Within DFT-r2SCAN, Mn2NiGaC in P4/mmm is found to have a 4p orbital population per Ga atom (occupied states) of 2.6, a centroid of the occupied Ga 4p PDOS (EF = 0) of -3.46 eV, a 2p orbital population per C atom (occupied states) of 3.6 and a centroid of the occupied C 2p PDOS (EF = 0) of -5.09 eV.
Within DFT-r2SCAN, CsKPdH2 in #107 is found to have a 5p orbital population per Cs atom (occupied states) of 6.0, an occupied Cs 5p band center relative to the valence band maximum of -9.18 eV, a 3p orbital population per K atom (occupied states) of 6.0, an occupied K 3p band center relative to the valence band maximum of -14.71 eV, a 4d orbital population per Pd atom (occupied states) of 9.6 and an occupied Pd 4d band center relative to the valence band maximum of -1.10 eV.
Within r²SCAN+U, Mn3O4 in I41/amd is found to have a 3d orbital population per Mn atom (occupied states) of 5.0, an occupied Mn 3d band center relative to the valence band maximum of -3.29 eV, a 2p orbital population per O atom (occupied states) of 5.1 and an occupied O 2p band center relative to the valence band maximum of -3.82 eV.
C8H24AlGe2P in #2 was studied in r²SCAN+rVV10, where its 3p orbital population per P atom (occupied states) equals 3.9, its occupied P 3p band center relative to the valence band maximum equals -1.69 eV, its 1s orbital population per H atom (occupied states) equals 0.6 and its occupied H 1s band center relative to the valence band maximum equals -4.67 eV.
Within r²SCAN+U, LaCu3Rh4O12 in #204 is found to have a 4d orbital population per Rh atom (occupied states) of 7.0, a centroid of the occupied Rh 4d PDOS (EF = 0) of -3.31 eV, a 2p orbital population per O atom (occupied states) of 4.9 and a centroid of the occupied O 2p PDOS (EF = 0) of -4.12 eV.
TlNiSO4 in #11 was studied in r²SCAN+U, where its 3p orbital population per S atom (occupied states) equals 1.2, its occupied S 3p band center relative to the valence band maximum equals -8.53 eV, its 2p orbital population per O atom (occupied states) equals 4.9 and its occupied O 2p band center relative to the valence band maximum equals -5.29 eV.
La2Cu3Ga4Al in P-4m2 was studied in DFT-r2SCAN, where its 4s orbital population per Ga atom (occupied states) equals 1.2, its centroid of the occupied Ga 4s PDOS (EF = 0) equals -6.40 eV, its 4p orbital population per Ga atom (occupied states) equals 2.4, its centroid of the occupied Ga 4p PDOS (EF = 0) equals -2.61 eV, its 3p orbital population per Al atom (occupied states) equals 2.2 and its centroid of the occupied Al 3p PDOS (EF = 0) equals -3.48 eV.
Within DFT-r2SCAN, Mo2Mn6P3 in #59 is found to have a 4d orbital population per Mo atom (occupied states) of 5.5, a centroid of the occupied Mo 4d PDOS (EF = 0) of -2.91 eV, a 3d orbital population per Mn atom (occupied states) of 5.8, a centroid of the occupied Mn 3d PDOS (EF = 0) of -2.56 eV, a 3p orbital population per P atom (occupied states) of 3.7 and a centroid of the occupied P 3p PDOS (EF = 0) of -5.53 eV.
Within DFT-r2SCAN, Mo2Ni3Ge in #194 is found to have a 4p orbital population per Ge atom (occupied states) of 3.1 and a centroid of the occupied Ge 4p PDOS (EF = 0) of -4.62 eV.
La6CoNi2 in P21/c was studied in DFT-r2SCAN, where its 5d orbital population per La atom (occupied states) equals 2.3, its centroid of the occupied La 5d PDOS (EF = 0) equals -1.51 eV, its 4f orbital population per La atom (occupied states) equals 0.2, its centroid of the occupied La 4f PDOS (EF = 0) equals -1.39 eV, its 3d orbital population per Co atom (occupied states) equals 7.9 and its centroid of the occupied Co 3d PDOS (EF = 0) equals -1.83 eV.
Within DFT-r2SCAN, Hf6TaIn5 in #65 is found to have a 5p orbital population per In atom (occupied states) of 2.3 and a centroid of the occupied In 5p PDOS (EF = 0) of -2.93 eV.
Au4SnSb in #1 was studied in DFT-r2SCAN, where its 5s orbital population per Sb atom (occupied states) equals 1.8, its centroid of the occupied Sb 5s PDOS (EF = 0) equals -9.47 eV, its 5p orbital population per Sb atom (occupied states) equals 3.5 and its centroid of the occupied Sb 5p PDOS (EF = 0) equals -3.76 eV.
Within r²SCAN+rVV10, TlAgBeBr4 in P21/m is found to have a 6s orbital population per Tl atom (occupied states) of 2.0, an occupied Tl 6s band center relative to the valence band maximum of -3.67 eV, a 6p orbital population per Tl atom (occupied states) of 0.7, a 4d orbital population per Ag atom (occupied states) of 9.9, an occupied Ag 4d band center relative to the valence band maximum of -1.80 eV and a 4p orbital population per Br atom (occupied states) of 5.3.
La4Rh2Sn in Cc was studied in DFT-r2SCAN, where its 5d orbital population per La atom (occupied states) equals 2.1, its centroid of the occupied La 5d PDOS (EF = 0) equals -1.90 eV, its 4f orbital population per La atom (occupied states) equals 0.2, its centroid of the occupied La 4f PDOS (EF = 0) equals -1.79 eV, its 4d orbital population per Rh atom (occupied states) equals 8.3 and its centroid of the occupied Rh 4d PDOS (EF = 0) equals -2.53 eV.
Within DFT-r2SCAN, ScRu6Ga5 in #71 is found to have a 4p orbital population per Ga atom (occupied states) of 2.1 and a centroid of the occupied Ga 4p PDOS (EF = 0) of -3.60 eV.
Ti4Pd3Zn2 in #164 was studied in DFT-r2SCAN, where its 3d orbital population per Ti atom (occupied states) equals 3.0, its centroid of the occupied Ti 3d PDOS (EF = 0) equals -1.76 eV, its 4d orbital population per Pd atom (occupied states) equals 9.2, its centroid of the occupied Pd 4d PDOS (EF = 0) equals -3.84 eV, its 3d orbital population per Zn atom (occupied states) equals 9.9 and its centroid of the occupied Zn 3d PDOS (EF = 0) equals -7.38 eV.
C10H10Br2Cl4CuN2 in #15 was studied in r²SCAN+rVV10, where its 2p orbital population per C atom (occupied states) equals 2.8, its occupied C 2p band center relative to the valence band maximum equals -5.39 eV, its 4p orbital population per Br atom (occupied states) equals 4.9, its occupied Br 4p band center relative to the valence band maximum equals -2.58 eV, its 3p orbital population per Cl atom (occupied states) equals 5.6 and its occupied Cl 3p band center relative to the valence band maximum equals -1.52 eV.
Within DFT-r2SCAN, BaNiIn6 in #123 is found to have a 5p orbital population per In atom (occupied states) of 2.2 and a centroid of the occupied In 5p PDOS (EF = 0) of -3.07 eV.
Zr4CoSn in #124 was studied in DFT-r2SCAN, where its 4d orbital population per Zr atom (occupied states) equals 3.1, its centroid of the occupied Zr 4d PDOS (EF = 0) equals -1.44 eV, its 3d orbital population per Co atom (occupied states) equals 7.9, its centroid of the occupied Co 3d PDOS (EF = 0) equals -2.03 eV, its 5s orbital population per Sn atom (occupied states) equals 1.3 and its centroid of the occupied Sn 5s PDOS (EF = 0) equals -7.89 eV.
Within DFT-r2SCAN, Ni3Ir in C2/m is found to have a 3d orbital population per Ni atom (occupied states) of 8.8, a centroid of the occupied Ni 3d PDOS (EF = 0) of -2.24 eV, a 5d orbital population per Ir atom (occupied states) of 8.0 and a centroid of the occupied Ir 5d PDOS (EF = 0) of -3.71 eV.
Within DFT-r2SCAN, hexagonal PtSn is found to have a 5d orbital population per Pt atom (occupied states) of 9.0, a centroid of the occupied Pt 5d PDOS (EF = 0) of -3.83 eV, a 5s orbital population per Sn atom (occupied states) of 1.5, a centroid of the occupied Sn 5s PDOS (EF = 0) of -7.73 eV, a 5p orbital population per Sn atom (occupied states) of 2.5 and a centroid of the occupied Sn 5p PDOS (EF = 0) of -3.85 eV.
YMg11Ni in #12 was studied in DFT-r2SCAN, where its 4d orbital population per Y atom (occupied states) equals 2.7, its centroid of the occupied Y 4d PDOS (EF = 0) equals -1.16 eV, its 3d orbital population per Ni atom (occupied states) equals 9.1 and its centroid of the occupied Ni 3d PDOS (EF = 0) equals -1.36 eV.
MoRu3 in #194 was studied in DFT-r2SCAN, where its 4d orbital population per Mo atom (occupied states) equals 5.1, its centroid of the occupied Mo 4d PDOS (EF = 0) equals -2.76 eV, its 4d orbital population per Ru atom (occupied states) equals 7.2 and its centroid of the occupied Ru 4d PDOS (EF = 0) equals -2.85 eV.
Within DFT-r2SCAN, Sr2LaIrO6 in #148 is found to have a 5d orbital population per La atom (occupied states) of 1.3, a centroid of the occupied La 5d PDOS (EF = 0) of -3.81 eV, a 4f orbital population per La atom (occupied states) of 0.3, a centroid of the occupied La 4f PDOS (EF = 0) of -2.79 eV, a 5d orbital population per Ir atom (occupied states) of 6.3 and a centroid of the occupied Ir 5d PDOS (EF = 0) of -4.57 eV.